Simulation summary

crystal & space group & theory & E$_f$ [eV atom⁻¹] \\
\hline
tetragonal LaCoN & P4$_2$/mmc, tetragonal & r2SCAN meta-GGA & -0.85 \\